* Ga2 Ni4 V1 Zr1 (space group P4/mmm, No. 123): r²SCAN average volume per atom 13 A^3/atom
* TaIrSi (space group Pnma), Ti substituting for Ta, 1 in 8: PBEsol DOS near E_F (about ±0.4 eV) 0.371 states/eV per atom
* B2 C2 Sm1 (space group P4/mbm, No. 127), (101) face, 7.6-Å-thick slab: PET-OMat-S (machine-learned potential) surface energy 1.8 J m⁻²
* Sr1 Zn3 (space group Pmmn, No. 59): OFR2 (remark: doubtful: it includes the strain energy of another functional's geometry) E_f -0.2 eV atom⁻¹